First-principles data

A (110) film of VFeGa (about 10 Å thick, with Al for the outermost Ga) was studied in PBEsol+DMFT, where its calculated energy band gap equals 0.00 eV.
La5InSe4 in I4/m was studied in PET-OMat-S (machine-learned potential), where its C44 equals 14.55 GPa, its Poisson's ratio ν_H in the Hill approximation equals 0.294, its v_L (polycrystal) equals 3.830 km/s, its transverse acoustic velocity v_T in polycrystalline form equals 2.068 km/s and its Debye temperature derived from elastic moduli equals 221.4 K.
Within DFT-HSE06, Mo substituting for V in Nb2V3Rh in P63/mmc (16.7% Mo) is found to have a N(E) within ~0.4 eV of E_F of 0.708 states/eV per atom.
Within r2SCAN+SOC, lead incorporated on the indium sublattice (next to 4 Ga and 8 In) in In6GaBi in #123 (1 in 24) is found to have a N(E) within ~0.4 eV of E_F of 0.459 states/eV per atom.
Chromium incorporated on the silicon sublattice in SiN2 in #205 (1 in 16) was studied in DFT (LDA), where its net μ_spin per cell equals 2 μB and its maximum local spin moment equals 2.000 μB.
The (11-20) facet of Ti2GaC in #160 (7.6 Å film) was studied in DFT-HSE06, where its WF equals 2.84 eV.
Ca4HfPtO8 in #10 was studied in GW (G0W0@r2SCAN), where its calculated energy band gap equals 3.24 eV.
Within TM, a sheet of CuSO4 is found to have a maximum local spin moment of 0.626 μB.
Within HISS+SOC, the (100) surface of La4RuIr in Cmmm (9.4 Å film) is found to have a N(E) within ~0.2 eV of E_F of 0.520 states/eV per atom.
A neutral hydrogen monovacancy (9-fold site) in ErH3 in #165 (24-atom cell) was studied in HISS (remark: doubtful: the result may owe much to the strain of another method's geometry), where its N(E) within ~0.4 eV of E_F equals 0.034 states/eV per atom and its spin polarisation near the Fermi level equals 69.52 %.
Within DFT-PBEsol, La2Ir3CuAl4 in #21 is found to have a cell length a of 5.938 Å, a unit-cell edge length b of 5.944 Å and a unit-cell parameter c of 10.46 Å.
A sheet of CuAsSe2 in Pnma (1 layer) was studied in rVV10, where its E_vac − E_VBM equals 4.63 eV.